DFT results

Q: What does HISS give for interstitial O atom in the vicinity of the a-SiO2/a-InGaZnO4 interface (0.4 Å into the amorphous InGaZnO4 from interface 2, bonded to 1 O + 1 Si at charge +1, bonded to 1 Si + 1 Zn at charge -2) (remark: one site in one model; the defect moves or rebonds away from this site; not converged with the cell's size; the same calculation in HSE06 missed its lab check)?
A: The transition level above valence band of amorphous InGaZnO4 (0/-2) is 2.27 eV.